a single Mo adatom on Cu(100) with Si in a quarter of its top layer by DFT-PBEsol (remark: not checked against measurements; the adatom is metastable, as it's lower once it enters or rearranges the surface; functionals disagree on its spin; the added element's arrangement is assumed) => hopping diffusion barrier E_hop along the lowest-barrier direction 1.053 eV, exchange diffusion barrier with a surface atom 0.121 eV
Ru/Mo(110) (single adatom, 1.5% biaxial tensile strain) by r2SCAN+rVV10 (remark: not checked against measurements) => hopping diffusion barrier E_hop along the lowest-barrier direction 0.712 eV
lone cobalt adatom on a pseudomorphic Cu monolayer film on Ru(0001) by DFT-PBEsol (remark: not checked against measurements; the added element's arrangement is assumed) => hopping diffusion barrier E_hop along the lowest-barrier direction 0.066 eV, exchange diffusion barrier with a surface atom 0.087 eV